{"compound": "bromellite (BeO)", "system": "Wᵢ", "method": "HSE06", "remark": "this charge state isn't settled", "d_min(W–O), q = +5 [angstrom]": 1.80, "d_min(W–O), q = +4 [angstrom]": 1.92, "d_min(W–O), q = +3 [angstrom]": 1.99, "d_min(W–O), q = +2 [angstrom]": 2.03, "d_min(W–O), q = +1 [angstrom]": 2.07, "d_min(W–Be), q = 0 [angstrom]": 2.08}
{"compound": "the reaction CCHCHCHCCHCH2CO* → CCHCHCHCCCH2CO* + H* on Rh(211)", "method": "r2SCAN+rVV10//rev-vdW-DF2", "remark": "the same calculation in rev-vdW-DF2 missed its lab check; the slab's lower magnetic state isn't used", "activation energy (Ea) relative to the adsorbed reactant state [eV]": 0.52}